Relaxed structures from a DFT study of an O vacancy near the interface of SiO2 on the polar faces of 4H-SiC (model 3)

They can include metastable forms and reference structures, such as a clean host or a free molecule. Learned potentials proposed many of the starting structures, and made any amorphous part.

A periodic cell (C91H8O61Si119, charge +2), relaxed in r2SCAN:
279
Lattice="11.0972 0 0 -0.4268 11.089 0 -0.2774 0.1456 26.3739" pbc="T T T"
C 3.274 7.437 0.542
C 8.003 0.755 0.648
C 7.124 3.729 0.641
C 4.112 4.452 0.584
C 5.485 9.613 0.649
C 0.006 0.009 0.685
C 5.005 1.492 0.678
C 1.931 2.135 0.697
C 10.111 2.972 0.697
C 1.141 5.178 0.711
C 6.295 6.672 0.737
C 0.323 8.116 0.729
C 9.28 5.918 0.786
C 2.395 10.366 0.794
C 8.452 8.901 1.01
Si 9.749 1.226 1.247
Si 3.69 2.71 1.211
Si 2.854 5.696 1.238
Si 6.708 1.994 1.295
Si 0.71 3.455 1.302
Si 8.834 4.192 1.311
Si 5.831 4.94 1.285
Si -0.115 6.409 1.346
Si 7.999 7.135 1.344
Si 4.997 7.904 1.277
Si 2.019 8.612 1.326
Si 10.209 9.395 1.292
Si 7.139 10.153 1.334
Si 4.16 10.857 1.264
Si 1.601 0.499 1.572
C 3.696 2.723 3.137
C 2.867 5.694 3.148
C 9.71 1.236 3.166
C 6.705 1.989 3.175
C 0.729 3.46 3.195
C 8.836 4.193 3.196
C 5.84 4.94 3.17
C -0.114 6.421 3.223
C 7.991 7.164 3.242
C 4.991 7.906 3.169
C 2.021 8.625 3.215
C 10.135 9.377 3.226
C 7.142 10.125 3.23
C 4.143 10.853 3.171
C 1.589 0.504 3.363
Si 6.269 0.271 3.829
Si 8.42 2.469 3.821
Si 5.41 3.219 3.802
Si 2.438 3.966 3.806
Si 10.55 4.697 3.84
Si 7.551 5.415 3.83
Si 4.564 6.179 3.812
Si 1.595 6.907 3.847
Si 6.698 8.393 3.838
Si 3.721 9.133 3.837
Si 8.859 10.617 3.845
Si 3.317 1.013 3.861
Si 0.292 1.757 3.879
Si 9.708 7.65 3.857
Si 0.752 9.848 3.896
C 6.283 0.264 5.721
C 3.308 1.014 5.745
C 8.421 2.48 5.715
C 5.424 3.225 5.699
C 2.445 3.971 5.709
C 10.557 4.709 5.732
C 7.56 5.442 5.721
C 4.57 6.187 5.707
C 1.595 6.92 5.738
C 9.703 7.665 5.748
C 6.703 8.398 5.728
C 3.72 9.142 5.731
C 8.853 10.616 5.739
C 0.304 1.758 5.758
C 0.737 9.868 5.777
Si 6.707 1.996 6.337
Si 8.852 4.211 6.346
Si 5.845 4.954 6.339
Si 1.591 0.525 6.383
Si 9.699 1.256 6.368
Si 3.722 2.744 6.354
Si 0.743 3.485 6.37
Si 2.871 5.691 6.361
Si -0.108 6.433 6.375
Si 7.991 7.169 6.358
Si 4.993 7.906 6.36
Si 2.023 8.637 6.389
Si 10.127 9.385 6.396
Si 7.139 10.121 6.358
Si 4.151 10.863 6.368
C 9.702 1.258 8.243
C 6.707 1.998 8.218
C 3.718 2.751 8.235
C 8.857 4.227 8.225
C 5.848 4.964 8.224
C 7.999 7.181 8.241
C 4.995 7.911 8.248
C 7.143 10.118 8.245
C 4.148 10.869 8.249
C 1.589 0.53 8.277
C 0.747 3.492 8.258
C 2.869 5.703 8.252
C -0.104 6.453 8.265
C 2.019 8.653 8.28
C 10.129 9.397 8.286
Si 7.142 3.734 8.83
Si 7.995 0.761 8.854
Si 4.99 1.515 8.862
Si 2.026 2.261 8.908
Si 10.134 2.982 8.868
Si 4.139 4.468 8.882
Si 1.17 5.218 8.908
Si 9.287 5.958 8.877
Si 6.293 6.691 8.866
Si 3.293 7.418 8.917
Si 0.315 8.176 8.938
Si 8.429 8.895 8.916
Si 5.431 9.635 8.879
Si 2.443 10.381 8.907
Si 10.548 11.125 8.921
C 7.988 0.758 10.726
C 4.98 1.524 10.744
C 10.134 2.983 10.747
C 7.148 3.747 10.694
C 6.303 6.704 10.746
C 2.03 2.276 10.816
C 4.134 4.479 10.775
C 1.167 5.232 10.81
C 9.304 5.974 10.764
C 3.286 7.422 10.829
C 8.44 8.895 10.831
C 5.429 9.636 10.766
C 2.439 10.395 10.801
C 10.541 11.142 10.832
C 0.321 8.201 10.859
Si 6.707 2.014 11.278
Si 8.866 4.238 11.315
Si 5.859 4.976 11.315
Si 1.589 0.55 11.436
Si 9.652 1.284 11.424
Si 0.726 3.508 11.412
Si 8.008 7.15 11.444
Si 5.009 7.907 11.402
Si 7.139 10.13 11.391
Si 4.155 10.882 11.385
Si 3.746 2.771 11.463
Si 2.865 5.694 11.484
Si -0.099 6.471 11.465
Si 2.034 8.689 11.492
Si 10.132 9.431 11.52
C 6.706 2.001 13.086
C 8.899 4.256 13.14
C 5.846 4.987 13.134
C 1.591 0.589 13.319
C 9.602 1.303 13.346
C 0.699 3.521 13.293
C 5.018 7.879 13.283
C 7.127 10.116 13.269
C 4.176 10.886 13.265
C 3.781 2.784 13.438
C -0.069 6.491 13.385
C 8.015 7.113 13.376
C 2.069 8.722 13.428
C 2.867 5.676 13.455
C 10.139 9.466 13.489
Si 6.305 0.341 13.77
Si 0.226 1.799 13.845
Si 3.347 1.03 13.906
Si 8.272 2.654 13.861
Si 5.636 3.297 13.893
Si 10.508 4.767 13.895
Si 7.527 5.265 13.893
Si 4.637 6.136 13.909
Si 6.729 8.362 13.862
Si 2.379 3.915 14.048
Si 1.647 6.996 14.04
Si 9.706 7.687 14.026
Si 3.841 9.17 13.963
Si 8.761 10.676 14.014
Si 0.796 9.995 14.072
C 7.152 3.724 15.116
O 6.411 0.588 15.385
O 3.411 0.877 15.53
O 0.07 1.878 15.459
O 10.221 4.862 15.534
O 4.91 5.93 15.533
H 9.696 7.653 15.51
O 6.689 8.296 15.491
O 4.206 9.185 15.595
O 2.037 3.641 15.682
O 1.787 7.184 15.679
O 1.02 10.246 15.718
O 8.43 10.746 15.651
H 7.162 3.713 16.202
Si 0.998 2.652 16.527
Si 5.528 8.811 16.5
Si 7.076 11.171 16.463
Si 2.401 0.184 16.582
Si 10.536 4.914 17.116
Si 4.748 6.1 17.132
Si 1.906 6.756 17.232
O 1.686 1.445 17.341
O 6.276 10.014 17.296
O 7.83 1.292 17.48
O -0.001 3.449 17.526
O 0.619 5.893 17.549
O 3.208 5.853 17.503
O 5.169 7.619 17.53
O 2.776 10.574 17.79
O 5.605 5.066 18.034
O 9.357 5.547 18.059
O 1.915 7.891 18.392
Si 7.591 1.729 18.993
O 7.11 3.273 19.149
Si 5.849 4.253 19.404
Si 9.739 6.348 19.436
O -0.492 7.724 19.406
Si 2.639 10.624 19.394
O 6.499 0.766 19.734
Si 1.013 8.283 19.686
O 8.995 1.58 19.798
O 4.576 3.361 19.847
O 1.235 9.895 19.827
O 3.882 9.714 19.934
O 3.16 1.044 19.996
O 8.329 6.816 20.093
O 10.494 5.256 20.385
O 5.984 8.024 20.453
O 6.225 5.337 20.613
Si 3.889 2.242 20.814
Si 6.914 6.781 20.801
Si 4.811 9.008 21.025
O 1.457 7.664 21.133
Si 6.281 0.653 21.346
Si 9.054 1.724 21.396
O 5.016 1.554 21.762
O 2.872 3.011 21.794
O 9.414 3.238 21.789
Si 10.386 4.515 21.804
O 5.628 10.192 21.804
O 7.616 1.275 22.025
O 3.927 8.073 21.992
O 10.126 0.728 22.07
O 2.833 5.666 22.051
Si 2.55 7.253 22.247
O 0.687 4.175 22.489
O 7.366 7.056 22.511
Si 2.296 4.252 22.633
O 9.642 5.573 22.79
O 8.766 9.5 22.881
Si 9.463 10.915 23.37
Si 8.38 6.061 23.566
Si 7.816 8.44 23.596
O 2.099 7.543 23.813
O -0.197 10.861 24.102
O 2.691 4.19 24.214
O 7.569 5.012 24.397
O 8.728 7.387 24.431
O 8.879 0.358 24.5
O 6.594 8.854 24.5
O 7.428 2.463 24.633
O 5.251 3.931 24.61
O 4.037 9.023 24.628
O 6.196 0.15 24.689
O 4.168 6.329 24.733
Si 3.231 7.652 25.017
Si 3.937 4.748 25.1
Si 7.544 0.952 25.178
Si 6.76 3.82 25.171
Si 5.362 9.74 25.178
Si 0.805 0.327 25.509
O 1.332 1.909 25.643
O 1.739 10.499 25.737
H 4.724 1.62 25.954
H 9.863 3.145 25.972
H 0.815 5.324 25.985
H 6.062 6.822 26.016
H 0.064 8.241 26.005
H 9.032 6.094 26.075

A periodic cell (C91H8O61Si119, charge +1, net moment 1 μB), relaxed in HSE06:
279
Lattice="11.0972 0 0 -0.4268 11.089 0 -0.2774 0.1456 26.3739" pbc="T T T"
C 4.103 4.448 0.603
C 3.267 7.436 0.561
C 0.001 0.006 0.706
C 8 0.751 0.667
C 5.002 1.489 0.698
C 1.924 2.131 0.714
C 10.106 2.971 0.721
C 7.119 3.727 0.66
C 1.135 5.177 0.734
C 5.483 9.609 0.668
C 9.272 5.919 0.804
C 6.291 6.669 0.755
C 0.316 8.118 0.751
C 2.386 10.367 0.804
C 8.446 8.9 0.924
Si 3.682 2.704 1.232
Si 9.746 1.224 1.268
Si 6.707 1.989 1.314
Si 0.706 3.453 1.327
Si 8.831 4.196 1.332
Si 5.826 4.942 1.303
Si 2.847 5.696 1.258
Si 4.994 7.901 1.295
Si 2.008 8.613 1.346
Si 10.184 9.387 1.32
Si 4.156 10.85 1.28
Si -0.123 6.411 1.366
Si 7.998 7.154 1.362
Si 7.151 10.135 1.35
Si 1.593 0.495 1.594
C 9.706 1.236 3.183
C 6.703 1.988 3.192
C 3.693 2.722 3.152
C 0.725 3.459 3.215
C 8.831 4.194 3.213
C 5.837 4.94 3.185
C 2.865 5.694 3.163
C -0.118 6.421 3.24
C 7.987 7.159 3.243
C 4.987 7.905 3.184
C 2.018 8.626 3.232
C 10.143 9.381 3.229
C 7.136 10.128 3.228
C 4.141 10.851 3.185
C 1.586 0.503 3.383
Si 6.274 0.263 3.839
Si 8.418 2.469 3.832
Si 5.409 3.219 3.813
Si 2.435 3.966 3.819
Si 7.552 5.429 3.843
Si 4.562 6.18 3.823
Si 6.701 8.394 3.842
Si 3.718 9.132 3.848
Si 3.315 1.01 3.873
Si 0.288 1.755 3.892
Si 10.545 4.698 3.853
Si 1.59 6.908 3.858
Si 9.7 7.657 3.864
Si 0.737 9.844 3.912
Si 8.856 10.61 3.851
C 6.28 0.265 5.728
C 8.419 2.479 5.724
C 5.421 3.225 5.708
C 2.443 3.972 5.718
C 10.554 4.709 5.742
C 7.558 5.44 5.731
C 4.569 6.187 5.716
C 1.594 6.921 5.748
C 6.701 8.398 5.732
C 3.719 9.143 5.74
C 8.851 10.615 5.743
C 3.307 1.014 5.755
C 0.302 1.758 5.769
C 9.701 7.666 5.753
C 0.738 9.868 5.79
Si 6.705 1.993 6.34
Si 5.846 4.954 6.343
Si 1.59 0.521 6.388
Si 9.696 1.253 6.37
Si 3.721 2.745 6.358
Si 0.74 3.485 6.375
Si 8.847 4.212 6.351
Si 2.869 5.693 6.365
Si -0.113 6.437 6.378
Si 7.989 7.171 6.358
Si 4.995 7.908 6.362
Si 2.021 8.641 6.395
Si 10.124 9.385 6.398
Si 7.138 10.119 6.359
Si 4.151 10.864 6.372
C 9.702 1.258 8.244
C 6.706 1.998 8.22
C 3.718 2.751 8.237
C 8.858 4.226 8.229
C 5.846 4.964 8.226
C 7.999 7.181 8.241
C 4.994 7.912 8.249
C 7.143 10.118 8.245
C 1.589 0.531 8.281
C 0.747 3.492 8.262
C 2.869 5.703 8.254
C -0.104 6.454 8.267
C 2.02 8.653 8.284
C 10.13 9.398 8.288
C 4.148 10.869 8.252
Si 7.995 0.761 8.849
Si 7.142 3.735 8.825
Si 4.989 1.516 8.857
Si 2.025 2.261 8.906
Si 10.133 2.983 8.864
Si 4.138 4.469 8.878
Si 1.168 5.22 8.904
Si 9.286 5.96 8.872
Si 6.294 6.693 8.859
Si 3.292 7.419 8.914
Si 0.315 8.177 8.935
Si 8.429 8.895 8.911
Si 5.431 9.636 8.875
Si 2.442 10.381 8.904
Si 10.547 11.125 8.918
C 7.991 0.757 10.719
C 4.981 1.524 10.738
C 10.137 2.982 10.742
C 7.151 3.746 10.688
C 6.306 6.704 10.738
C 2.032 2.277 10.813
C 4.134 4.478 10.77
C 1.169 5.233 10.805
C 9.307 5.974 10.757
C 3.288 7.422 10.826
C 8.442 8.893 10.826
C 5.431 9.636 10.761
C 2.441 10.395 10.798
C 10.542 11.143 10.827
C 0.323 8.201 10.855
Si 6.71 2.012 11.261
Si 8.871 4.238 11.299
Si 5.862 4.976 11.297
Si 1.592 0.55 11.424
Si 9.654 1.284 11.412
Si 0.728 3.508 11.399
Si 8.011 7.149 11.429
Si 5.013 7.906 11.388
Si 7.143 10.13 11.377
Si 4.159 10.882 11.373
Si 3.749 2.769 11.452
Si 2.867 5.693 11.473
Si -0.096 6.471 11.453
Si 2.037 8.688 11.482
Si 10.135 9.43 11.507
C 6.708 2 13.068
C 8.905 4.258 13.124
C 5.847 4.988 13.115
C 1.593 0.592 13.308
C 9.601 1.307 13.336
C 0.702 3.524 13.281
C 5.022 7.878 13.269
C 7.131 10.115 13.254
C 4.179 10.887 13.255
C 3.787 2.784 13.429
C 2.869 5.677 13.444
C -0.065 6.494 13.372
C 8.017 7.107 13.36
C 2.073 8.724 13.42
C 10.141 9.467 13.475
Si 6.312 0.341 13.751
Si 0.227 1.802 13.826
Si 8.274 2.656 13.835
Si 6.735 8.359 13.837
Si 3.349 1.031 13.89
Si 5.642 3.298 13.867
Si 10.511 4.771 13.878
Si 7.529 5.263 13.866
Si 4.64 6.136 13.889
Si 3.848 9.17 13.945
Si 2.383 3.914 14.027
Si 1.649 6.998 14.026
Si 9.707 7.687 14.004
Si 8.765 10.677 13.992
Si 0.798 9.998 14.054
C 7.155 3.725 15.085
O 6.423 0.588 15.366
O 0.072 1.885 15.439
O 3.409 0.875 15.515
O 10.228 4.876 15.521
O 4.912 5.928 15.513
H 9.693 7.656 15.486
O 6.704 8.292 15.467
O 4.223 9.18 15.576
O 8.438 10.747 15.631
O 2.04 3.643 15.662
O 1.781 7.187 15.668
O 1.017 10.254 15.702
H 7.164 3.713 16.17
Si 7.086 11.168 16.438
Si 0.999 2.661 16.5
Si 5.546 8.806 16.47
Si 2.393 0.193 16.563
Si 10.545 4.924 17.099
Si 4.755 6.104 17.108
Si 1.907 6.766 17.219
O 1.683 1.456 17.318
O 6.292 10.008 17.267
O 7.835 1.283 17.463
O 0.004 3.458 17.502
O 0.629 5.894 17.543
O 3.217 5.877 17.49
O 5.194 7.615 17.504
O 2.755 10.586 17.782
O 5.601 5.063 18.012
O 9.371 5.56 18.047
O 1.908 7.893 18.388
Si 7.596 1.729 18.971
O 7.114 3.272 19.119
Si 5.856 4.254 19.378
Si 9.739 6.355 19.429
O -0.486 7.725 19.412
Si 2.636 10.631 19.385
O 6.498 0.779 19.712
Si 1.018 8.283 19.688
O 8.998 1.568 19.776
O 4.586 3.363 19.825
O 1.241 9.895 19.829
O 3.884 9.723 19.916
O 3.157 1.051 19.988
O 8.326 6.832 20.072
O 10.477 5.26 20.382
O 5.977 8.018 20.465
O 6.239 5.338 20.582
Si 3.89 2.253 20.796
Si 6.92 6.782 20.797
Si 4.81 9.023 21.014
O 1.463 7.667 21.134
Si 6.283 0.67 21.322
Si 9.067 1.698 21.375
O 5.018 1.566 21.738
O 2.882 3.038 21.77
O 9.476 3.197 21.763
Si 10.397 4.505 21.794
O 5.631 10.211 21.771
O 10.105 0.672 22.05
O 7.614 1.299 21.993
O 3.916 8.109 21.987
O 2.852 5.688 22.058
Si 2.555 7.272 22.257
O 0.708 4.206 22.469
O 7.376 7.037 22.502
Si 2.314 4.271 22.628
O 9.621 5.525 22.786
O 8.782 9.478 22.931
Si 9.46 10.91 23.39
Si 8.366 6.028 23.562
Si 7.822 8.415 23.622
O 2.106 7.555 23.819
O -0.202 10.897 24.118
O 2.7 4.189 24.204
O 7.554 4.985 24.389
O 8.725 7.344 24.429
O 8.867 0.381 24.489
O 6.577 8.827 24.483
O 5.241 3.933 24.632
O 4.038 9.014 24.649
O 7.394 2.45 24.652
O 5.779 11.214 24.709
O 4.148 6.324 24.751
Si 3.226 7.652 25.041
Si 3.928 4.746 25.122
Si 7.538 0.945 25.205
Si 6.746 3.81 25.194
Si 5.368 9.72 25.204
Si 0.794 0.335 25.542
O 1.329 1.913 25.68
O 1.727 10.51 25.764
H 4.723 1.616 25.975
H 9.86 3.145 25.998
H 0.809 5.319 26.01
H 6.05 6.82 26.036
H 0.053 8.24 26.028
H 9.029 6.097 26.094

A periodic cell (C91H8O61Si119), relaxed in HSE06:
279
Lattice="11.0972 0 0 -0.4268 11.089 0 -0.2774 0.1456 26.3739" pbc="T T T"
C 4.109 4.484 0.623
C 3.296 7.467 0.558
C 8.52 8.891 0.56
C 0.048 0.061 0.666
C 8.024 0.785 0.651
C 5.02 1.523 0.715
C 10.136 3.009 0.718
C 7.117 3.751 0.681
C 1.161 5.207 0.738
C 6.313 6.699 0.749
C 0.354 8.139 0.725
C 5.498 9.65 0.671
C 1.976 2.195 0.791
C 9.302 5.931 0.801
C 2.415 10.409 0.797
Si 9.774 1.261 1.238
Si 10.21 9.416 1.241
Si 6.729 2.014 1.315
Si 3.721 2.75 1.275
Si 0.729 3.495 1.349
Si 8.842 4.22 1.32
Si 5.84 4.974 1.305
Si 2.867 5.733 1.262
Si 8.036 7.186 1.314
Si 5.018 7.935 1.281
Si 2.039 8.645 1.322
Si 7.213 10.131 1.261
Si 4.186 10.881 1.282
Si -0.099 6.435 1.351
Si 1.622 0.528 1.6
C 9.734 1.263 3.165
C 6.73 2.006 3.193
C 3.726 2.752 3.181
C 0.746 3.492 3.231
C 8.853 4.217 3.208
C 5.856 4.967 3.189
C 2.885 5.722 3.168
C -0.094 6.448 3.229
C 8.016 7.197 3.198
C 5.01 7.93 3.176
C 2.041 8.654 3.215
C 10.161 9.406 3.165
C 7.186 10.132 3.159
C 4.167 10.875 3.185
C 1.61 0.527 3.386
Si 6.314 0.271 3.804
Si 8.444 2.49 3.819
Si 5.441 3.242 3.817
Si 2.459 3.994 3.824
Si 10.563 4.727 3.847
Si 7.576 5.461 3.817
Si 4.584 6.206 3.817
Si 1.611 6.936 3.846
Si 9.724 7.688 3.83
Si 6.729 8.418 3.81
Si 3.741 9.155 3.835
Si 8.885 10.631 3.812
Si 3.343 1.032 3.873
Si 0.31 1.78 3.884
Si 0.752 9.864 3.882
C 6.309 0.273 5.703
C 8.442 2.496 5.714
C 5.447 3.242 5.709
C 2.464 3.991 5.72
C 10.573 4.731 5.736
C 7.58 5.464 5.711
C 4.588 6.205 5.71
C 1.613 6.941 5.737
C 9.721 7.688 5.727
C 6.723 8.416 5.707
C 3.737 9.159 5.728
C 8.874 10.63 5.715
C 3.33 1.03 5.753
C 0.322 1.775 5.761
C 0.753 9.883 5.767
Si 6.729 2.003 6.324
Si 8.865 4.231 6.334
Si 5.869 4.972 6.33
Si 8.011 7.191 6.335
Si 5.016 7.926 6.344
Si 7.163 10.133 6.336
Si 1.609 0.535 6.372
Si 9.716 1.266 6.353
Si 3.743 2.761 6.35
Si 0.758 3.503 6.364
Si 2.889 5.712 6.355
Si -0.095 6.458 6.359
Si 2.038 8.659 6.378
Si 10.143 9.402 6.377
Si 4.177 10.878 6.354
C 9.719 1.265 8.229
C 6.724 2.003 8.206
C 3.736 2.76 8.229
C 8.873 4.236 8.214
C 5.865 4.974 8.213
C 2.885 5.715 8.244
C 8.017 7.193 8.221
C 5.013 7.923 8.233
C 7.162 10.127 8.226
C 4.168 10.879 8.236
C 1.607 0.539 8.268
C 0.763 3.502 8.251
C -0.088 6.466 8.251
C 2.036 8.666 8.269
C 10.147 9.408 8.27
Si 8.012 0.768 8.834
Si 5.006 1.524 8.845
Si 10.148 2.99 8.848
Si 7.158 3.74 8.809
Si 6.311 6.702 8.841
Si 2.042 2.27 8.893
Si 4.154 4.479 8.865
Si 1.182 5.23 8.889
Si 9.302 5.969 8.853
Si 3.309 7.43 8.896
Si 0.331 8.187 8.919
Si 8.447 8.904 8.893
Si 5.45 9.646 8.858
Si 2.461 10.391 8.889
Si 10.564 11.133 8.903
C 8.005 0.758 10.706
C 4.995 1.525 10.727
C 10.15 2.982 10.726
C 7.163 3.745 10.671
C 9.32 5.976 10.738
C 6.32 6.706 10.718
C 5.446 9.64 10.744
C 2.046 2.28 10.8
C 4.145 4.481 10.757
C 1.178 5.235 10.788
C 3.3 7.426 10.807
C 0.337 8.203 10.841
C 8.456 8.896 10.807
C 2.458 10.398 10.784
C -0.54 11.145 10.813
Si 6.723 2.011 11.251
Si 8.882 4.238 11.28
Si 5.875 4.977 11.277
Si 1.607 0.551 11.41
Si 9.667 1.284 11.399
Si 3.762 2.77 11.442
Si 0.739 3.509 11.384
Si -0.085 6.471 11.44
Si 8.025 7.15 11.409
Si 5.026 7.908 11.366
Si 7.157 10.13 11.363
Si 4.175 10.883 11.364
Si 2.874 5.696 11.453
Si 2.051 8.69 11.467
Si 10.149 9.431 11.491
C 6.718 1.993 13.059
C 8.911 4.253 13.101
C 5.857 4.984 13.092
C 5.031 7.873 13.242
C 7.142 10.108 13.24
C 4.195 10.88 13.248
C 1.607 0.588 13.293
C 9.611 1.301 13.323
C 0.71 3.519 13.264
C 8.029 7.102 13.334
C 3.798 2.777 13.421
C 2.869 5.675 13.416
C -0.06 6.487 13.361
C 2.084 8.722 13.402
C 10.152 9.461 13.454
Si 6.327 0.334 13.75
Si 0.24 1.796 13.81
Si 8.283 2.654 13.823
Si 7.538 5.26 13.846
Si 6.744 8.348 13.816
Si 3.362 1.019 13.89
Si 5.653 3.297 13.854
Si 10.513 4.76 13.868
Si 4.639 6.13 13.851
Si 3.86 9.159 13.934
Si 2.391 3.911 14.01
Si 1.653 6.997 14.015
Si 9.714 7.682 13.987
Si 0.807 9.993 14.038
Si 8.775 10.667 13.981
C 7.165 3.725 15.068
O 6.453 0.575 15.364
O 0.089 1.872 15.42
O 6.714 8.249 15.44
O 3.42 0.831 15.512
O 10.202 4.829 15.501
O 4.873 5.908 15.464
H 9.694 7.652 15.468
O 2.053 3.632 15.64
O 4.237 9.143 15.562
O 8.451 10.712 15.617
O 1.775 7.207 15.651
O 1.008 10.245 15.682
H 7.167 3.718 16.153
Si 7.102 11.122 16.443
Si 1.016 2.648 16.484
Si 5.557 8.743 16.458
Si 2.39 0.164 16.564
Si 10.517 4.878 17.087
Si 4.718 6.041 17.062
Si 1.865 6.76 17.205
O 6.297 9.951 17.243
O 1.702 1.448 17.298
O 7.868 1.197 17.497
O 0.016 3.427 17.484
O 0.591 5.874 17.465
O 3.178 5.877 17.458
O 5.212 7.534 17.469
O 2.691 10.53 17.796
O 5.506 4.887 17.855
O 9.345 5.452 18.048
O 1.826 7.839 18.41
Si 7.56 1.653 18.999
O 7.02 3.176 19.058
Si 5.729 4.131 19.268
Si 2.539 10.551 19.408
Si 9.591 6.24 19.471
O 10.534 7.574 19.454
O 6.451 0.698 19.708
O 4.454 3.226 19.701
Si 0.917 8.198 19.715
O 8.938 1.526 19.846
O 1.13 9.816 19.816
O 8.14 6.749 19.93
O 3.792 9.659 19.93
O 3.006 0.973 20.016
O 6.029 5.245 20.407
O 5.851 7.914 20.435
O 10.224 5.13 20.478
Si 3.771 2.198 20.767
Si 6.777 6.637 20.775
Si 4.757 8.954 21.015
O 1.38 7.627 21.17
Si 6.191 0.618 21.318
Si 8.993 1.545 21.458
O 4.912 1.519 21.694
O 2.807 3.041 21.75
O 5.548 10.166 21.759
O 9.55 2.971 21.936
Si 10.248 4.426 21.932
O 9.866 0.308 22.044
O 7.486 1.29 22.013
O 3.834 8.103 22.016
O 2.8 5.679 22.075
Si 2.494 7.256 22.283
O 7.163 6.628 22.351
O 0.635 4.249 22.504
Si 2.237 4.268 22.632
O 9.45 5.393 22.938
Si 8.137 6.101 23.519
Si 9.566 11.016 23.604
O 2.084 7.565 23.856
O 0.398 0.33 24.028
O 9.259 9.51 24.059
O 2.634 4.204 24.213
O 8.951 0.755 24.49
O 7.376 5.098 24.491
O 8.629 7.238 24.544
O 7.29 2.53 24.644
O 4.083 9.02 24.642
O 6.238 0.161 24.702
O 5.139 3.872 24.68
O 6.666 8.877 24.657
O 4.132 6.317 24.755
Si 3.251 7.67 25.029
Si 8.227 8.717 25.047
Si 3.87 4.748 25.125
Si 7.533 1.048 25.18
Si 6.663 3.874 25.21
Si 5.406 9.748 25.204
Si 0.903 0.518 25.532
O 1.44 2.062 25.751
O 1.78 10.615 25.751
H 4.732 1.665 25.993
H 9.897 3.197 25.996
H 0.832 5.334 26.014
H 6.048 6.828 26.029
H 0.115 8.242 26.002
H 9.061 6.073 26.088
